First-principles data

Ag2AuSrY2 (I4mm, no. 107) by PBEsol => mean density of states in a window of roughly ±0.4 eV centred on E_F 0.689 states/eV per atom, arithmetic mean of the Voigt and Reuss shear moduli 27.98 GPa, E_VRH 73.04 GPa, elastic tensor component C11 106.7 GPa, elastic tensor component C12 35.95 GPa, elastic tensor component C13 44.56 GPa
CuPbSeTe (Pmc21), on the lattice of SnPbSeTe by optB88-vdW => mean density of states in a window of roughly ±0.4 eV centred on E_F 0.797 states/eV per atom
9R-BaO3Ru (R-3m, no. 166), [1-100]–[11-20] shear strain: +3.6% by PBEsol => mean density of states in a window of roughly ±0.4 eV centred on E_F 0.588 states/eV per atom, elastic strain energy 2.894 meV per atom, shear stress σ_s 1.887 GPa
CrN2Ti (P4/mmm, no. 123) by r2SCAN => mean density of states in a window of roughly ±0.4 eV centred on E_F 0.302 states/eV per atom, degree of spin polarisation around E_F -18.26 %
Sc6Bi2SbS3 (C2/m), +0.8% uniaxial strain along [010] by r2SCAN => mean density of states in a window of roughly ±0.4 eV centred on E_F 0.475 states/eV per atom, elastic strain energy 0.475 meV per atom, uniaxial stress σ (positive in tension) 0.851 GPa
Se4Ta3Te4W (P3m1, no. 156) by rVV10 => mean density of states in a window of roughly ±0.4 eV centred on E_F 0.644 states/eV per atom, arithmetic mean of the Voigt and Reuss shear moduli 19.01 GPa, E_VRH 49.15 GPa, elastic tensor component C11 94.75 GPa, elastic tensor component C12 40.50 GPa, elastic tensor component C13 13.28 GPa
Cr5N2NiPt2 (I4/mmm, no. 139) by r2SCAN => mean density of states in a window of roughly ±0.4 eV centred on E_F 0.864 states/eV per atom, degree of spin polarisation around E_F 47.79 %, maximum zone-centre vibrational frequency of the computational cell 588.3 cm^-1, maximum atom-resolved spin moment 2.448 Bohr magnetons
Al4Co6CuRu (I4mm, no. 107) by HSE06 (remark: doubtful: it relaxed to a cell whose proportions differ from the given one's by over 8%) => mean density of states in a window of roughly ±0.4 eV centred on E_F 0.213 states/eV per atom, degree of spin polarisation around E_F 31.11 %, maximum atom-resolved spin moment 1.875 Bohr magnetons, formation energy referenced to the P4mm phases of Co3CuAl2 and Co3RuAl2 2.593 meV per atom
SrPdAgGe2 (F222) by AM05 => mean density of states in a window of roughly ±0.4 eV centred on E_F 0.456 states/eV per atom
Nb2PtCu (C2/m) by HISS => mean density of states in a window of roughly ±0.4 eV centred on E_F 0.512 states/eV per atom
Rh3Pt6Zn2Cd (C2/m) by HSEsol => mean density of states in a window of roughly ±0.4 eV centred on E_F 0.539 states/eV per atom, formation energy referenced to the Cmmm phases of RhPt2Zn and RhPt2Cd 5.622 meV per atom
CrInRu2 (R-3m, no. 166) by optB88-vdW (remark: not the ground state) => mean density of states in a window of roughly ±0.4 eV centred on E_F 1.057 states/eV per atom, maximum atom-resolved spin moment 1.636 Bohr magnetons
Mo4Ta (I4/mmm, no. 139) by r2SCAN+SOC => mean density of states in a window of roughly ±0.4 eV centred on E_F 0.457 states/eV per atom
As2Bi3La6Sb (C2/m, no. 12), at a pressure of 1.5 GPa by r2SCAN+SOC => mean density of states in a window of roughly ±0.4 eV centred on E_F 0.183 states/eV per atom
AsBi2Sb5Ti4 (Amm2, no. 38), +2.4% (010) biaxial strain by MS0 => mean density of states in a window of roughly ±0.4 eV centred on E_F 0.448 states/eV per atom
MoSiTi (Ima2, no. 46) by r2SCAN+D3(BJ)+SOC => mean density of states in a window of roughly ±0.4 eV centred on E_F 0.699 states/eV per atom, formation energy referenced to the I4/mcm phases of Ti2Si and Mo2Si -62.38 meV per atom